First-principles data

[r2SCAN] Cs3CuCoO4 (space group Immm): formation energy per atom = -1.30 eV atom⁻¹
[r2SCAN] K2CuIO6 (space group Fm-3m): formation energy per atom = -0.82 eV atom⁻¹